orthorhombic Ga₂Al₃PAs₄ (space group Imm2) | HSE06 | calculated minimum vertical band gap: 2.076 eV
wurtzite BeO | MS1 | calculated minimum vertical band gap: 8.486 eV; vs measured: band gap 10.5 eV (300 K, average over anisotropy)
tetragonal BaMgCu (space group P4/nmm) | r2SCAN | theoretical density: 4.112 g/cm3 | average nearest-neighbor distance: 2.949 angstrom | length of lattice vector a: 4.353 angstrom | lattice constant c: 9.597 angstrom | average nearest-neighbor distance at the 4-coordinate Cu site: 2.730 angstrom
orthorhombic AgGe₂As₃ (space group Imm2) | mBEEF | calculated band gap Eg: 0.00 eV
orthorhombic Li₂InGaSe₂Te₂ (space group Aem2) | PBEsol (remark: doubtful) | hole eff. mass (directional harmonic avg.): 0.839 m_e
monoclinic TiWNi₂Si₂ (space group P2₁/m) | PBEsol | reflectance R at λ = 589 nm: 52.28 % | refractive index at 589 nm: 3.591 | absorption index k at 589 nm: 3.004 | refractive index at 193 nm: 1.999 | absorption index k at 193 nm: 2.002
β-Zn₂V₂O₇, -4.5% biaxial strain in the (001) plane, other dimensions held | PBEsol (remark: doubtful: it relaxed to a cell whose proportions differ from the given one's by over 8%) | calculated band gap Eg: 1.62 eV
monoclinic FeTi₂Si₂ (space group C2/m) | mBEEF | density of states N(E) averaged over approximately EF ± 0.2 eV: 0.494 states/eV per atom
ε-Co (space group P4₁32), -3.6% biaxial strain in the (001) plane | MACE-MPA-0 (machine-learned potential) | total energy per atom referenced to zero strain: 31.26 meV/atom | half-trace of the in-plane stress tensor (compression negative): -13.10 GPa
orthorhombic Al₄PAsSb₂ (space group Amm2), at 1 GPa | PBEsol | volume: 24.9 Å^3/atom
orthorhombic Ba₅Sr₃Ca₂Zn₂ (space group Imm2) | PBEsol | enthalpy of formation: -0.04 eV/atom
CuGaSiSe4 (space group C2) | B1WC | calculated band gap Eg: 2.56 eV